DFT-r2SCAN run on Te [Pm-3m], Se substituting for Te, 1 in 64 finished: mean density of states in a window of roughly ±0.4 eV centred on EF = 0.570 states/eV per atom
DFT-PBEsol run on Hf3Si2 [#127], Sb substitutional on Si, 1 in 12 finished: mean density of states in a window of roughly ±0.4 eV centred on EF = 0.640 states/eV per atom
DFT-PBEsol run on Zr4C2SbAs [#187], neutral Zr-on-As antisite defect, 32-atom cell finished: mean density of states in a window of roughly ±0.4 eV centred on EF = 0.457 states/eV per atom
DFT-HSE06 run on Sr2Mg5In3 [P-4m2], neutral In-on-Sr antisite, 30-atom cell finished: mean density of states in a window of roughly ±0.4 eV centred on EF = 0.394 states/eV per atom